Computed values

Calculations on the (100) CuMgBaAs2 surface (No. 119) (film 4.2 angstroms in thickness) with DFT (r2SCAN) yield a surface energy of 0.66 J/m².
Calculations on the (101) Al2SrTe4 surface (No. 125) (film 7.7 angstroms in thickness) with DFT (LDA) (remark: doubtful: it includes the strain energy of another functional's geometry) yield a surface energy of 0.61 J/m².
Calculations on the (11-20) W2VCN2 surface (No. 187) (film 7.1 angstroms in thickness) with optB88-vdW (remark: doubtful: it includes the strain energy of another functional's geometry) yield a surface energy of 3.43 J/m².
With r2SCAN+rVV10, we obtain for the (100) MnNb2Si2 surface (No. 127) (film 6.3 angstroms in thickness) (remark: not the ground state; doubtful: it includes the strain energy of another functional's geometry) a surface energy of 2.93 J/m².